1. amorphous Al2O3 surface with OH at an areal density of 7.2 nm⁻², surface Al atom (bonded to 4 O, and to O of the adsorbate; 1.2 Å below the adsorbate-free surface's top heavy atom) beside adsorbed atomic O, coverage = 0.90/nm2: r2SCAN on r2SCAN+rVV10 geometries (remark: one small patch, and a learned potential made the glass; the surface is metastable, as it has a lower form; at best metastable, as a reacted form is lower; a bond of the surface opens) Bader effective charge of aluminum in the ground state 2.50 e, Al Bader charge (core-hole state, incl. hole charge) 2.96 e
2. AlN(0001), with NH2 on three in four of the top Al atoms and NH3 on the rest, surface Al atom (bonded to 4 N; 1.8 Å below the surface's top heavy atom; one of 12 alike): r2SCAN on r2SCAN+rVV10 geometries (remark: the slab has an unscreened polarization field) Bader effective charge of aluminum in the ground state 2.41 e, Al Bader charge (core-hole state, incl. hole charge) 2.71 e, spread of the Al 2p3/2 initial-state shifts across like atoms (highest minus lowest) 0.37 eV